MnHfSb2O8 [Cmmm], for T = 600 K / r²SCAN+U / cubic anharmonic force as a percentage of the harmonic force at classical thermal displacements 19 / Γ_4ph as a percentage of Γ_total for heat-carrying phonons 8 / 100 × κ_C/(κ_P + κ_C) 6
ErCrTeO6 [P-31c], for T = 600 K / r²SCAN+U / cubic anharmonic force as a percentage of the harmonic force at classical thermal displacements 19 / Γ_4ph as a percentage of Γ_total for heat-carrying phonons 8 / 100 × κ_C/(κ_P + κ_C) 7
CdO [P63mc], for T = 300 K / DFT (r2SCAN) / cubic anharmonic force as a percentage of the harmonic force at classical thermal displacements 25 / Γ_4ph as a percentage of Γ_total for heat-carrying phonons 19 / 100 × κ_C/(κ_P + κ_C) 2
RaAc2PtO5 [P4/mbm], for T = 600 K / DFT (r2SCAN) / cubic anharmonic force as a percentage of the harmonic force at classical thermal displacements 21 / Γ_4ph as a percentage of Γ_total for heat-carrying phonons 18 / 100 × κ_C/(κ_P + κ_C) 29
MgAl2SiN4 [I-42m], at 600 K / DFT (r2SCAN) / cubic anharmonic force as a percentage of the harmonic force at classical thermal displacements 17 / Γ_4ph as a percentage of Γ_total for heat-carrying phonons 5 / 100 × κ_C/(κ_P + κ_C) 1
CsMgF3 [Pm-3m], for T = 300 K / DFT (r2SCAN) / cubic anharmonic force as a percentage of the harmonic force at classical thermal displacements 19 / Γ_4ph as a percentage of Γ_total for heat-carrying phonons 9 / 100 × κ_C/(κ_P + κ_C) 9
YFeO4 [I41/amd], at 600 K / r²SCAN+U / cubic anharmonic force as a percentage of the harmonic force at classical thermal displacements 25 / Γ_4ph as a percentage of Γ_total for heat-carrying phonons 21 / 100 × κ_C/(κ_P + κ_C) 15
SrTa2O6 [Pnma], for T = 300 K / DFT (r2SCAN) / cubic anharmonic force as a percentage of the harmonic force at classical thermal displacements 14 / Γ_4ph as a percentage of Γ_total for heat-carrying phonons 5 / 100 × κ_C/(κ_P + κ_C) 11
Ag2BiInS4 [Pmn21], at 300 K / r²SCAN+rVV10 / cubic anharmonic force as a percentage of the harmonic force at classical thermal displacements 25 / Γ_4ph as a percentage of Γ_total for heat-carrying phonons 24 / 100 × κ_C/(κ_P + κ_C) 34
Mo2O3 [R-3c], for T = 300 K / r²SCAN+U / cubic anharmonic force as a percentage of the harmonic force at classical thermal displacements 16 / Γ_4ph as a percentage of Γ_total for heat-carrying phonons 2 / 100 × κ_C/(κ_P + κ_C) 1
MgBe2Se3 [Cc], for T = 600 K / DFT (r2SCAN) / cubic anharmonic force as a percentage of the harmonic force at classical thermal displacements 25 / Γ_4ph as a percentage of Γ_total for heat-carrying phonons 13 / 100 × κ_C/(κ_P + κ_C) 3
TiMnCoSn [F-43m], for T = 300 K / DFT (r2SCAN) / cubic anharmonic force as a percentage of the harmonic force at classical thermal displacements 18 / Γ_4ph as a percentage of Γ_total for heat-carrying phonons 7 / 100 × κ_C/(κ_P + κ_C) 9
SrSn(PO4)2 [C2/c], for T = 600 K / DFT (r2SCAN) / cubic anharmonic force as a percentage of the harmonic force at classical thermal displacements 19 / Γ_4ph as a percentage of Γ_total for heat-carrying phonons 20 / 100 × κ_C/(κ_P + κ_C) 29
Cu2Al2TeS3 [C2], for T = 600 K / DFT (r2SCAN) / cubic anharmonic force as a percentage of the harmonic force at classical thermal displacements 29 / Γ_4ph as a percentage of Γ_total for heat-carrying phonons 22 / 100 × κ_C/(κ_P + κ_C) 7
CaFe2O4 [Pnma], for T = 300 K / r²SCAN+U / cubic anharmonic force as a percentage of the harmonic force at classical thermal displacements 15 / Γ_4ph as a percentage of Γ_total for heat-carrying phonons 5 / 100 × κ_C/(κ_P + κ_C) 9